Computed values

tetragonal AGS, ε_biax = +1.5% in the (110) plane / PET-OMat-S (machine-learned potential) / strain energy per atom 3.173 meV per atom / mean in-plane stress σ∥ (positive = tensile) 1.503 GPa